DFT results

wurtzite AlN, C replacing N complexed with Be replacing Al, charge +1, spin 1/2, about Cs symmetry, nucleus: Be with 3 N at 1.68 to 1.71 Å and 1 C at 1.85 Å, part of the defect, 1.85 Å from the atom with the most spin; DD-PBE0 on HSE06 geometries (remark: this charge is never the stable one); A$_{iso}$(⁹Be): 1.53 MHz; dipolar hyperfine coupling constant T of ⁹Be (A∥ = a$_{iso}$ + 2T): -0.65 MHz; ⁹Be nuclear quadrupolar coupling constant C$_{Q}$: 1.11 MHz; Voronoi spin population of the atom: -0.003 electrons